Computed values

| Crystal | Space group | Case | Theory | Remark | Result |
|---|---|---|---|---|---|
| bilayer of HfSSe (S-Hf-Se from the bottom) on HfSSe (Se-Hf-S from the bottom) in AcB CbA stacking | - | sites lettered from the bottom, anions in capitals | rev-vdW-DF2 | not checked against measurements | interlayer shear mode of rigid layers 9.0 cm-1; interlayer breathing mode of rigid layers 27.9 cm-1 |
| 3C-SiC | F4̄3m | substitutional copper on the silicon site, 3C polytype, charge 0, spin 3/2, about Td symmetry, nucleus: Cu with 4 C at 2.01 Å, part of the defect and with the most spin | r²SCAN on HSE06 geometries | not checked against measurements | quadrupole coupling eQVzz/h of ⁶³Cu 0.00 MHz |
| hydroxylated monoclinic HfO2(001), with 7.6 bridging OH per nm², then modified (OH replaced by Cl: 0.9 per nm²) | - | recoil ejection of Cl from the surface, kick along the outward normal to the Cl atom, which has 2 Cl-Hf bonds to the surface and is outermost, 1.06 nm² cell at 0 K | r2SCAN meta-GGA | - | mean length of its Cl-Hf bonds to the surface (before the kick) 2.65 Å; Bader charge of the kicked Cl (before the kick) -0.68 e; mean Bader charge of the Hf bonded to it (before the kick) 2.58 e |
| Ni₂Al₃ | P3̄m1 | substitutional cobalt on the nickel site | PBEsol on r²SCAN geometries | not checked against measurements | solution energy (against bulk Co and bulk Ni) 0.34 eV |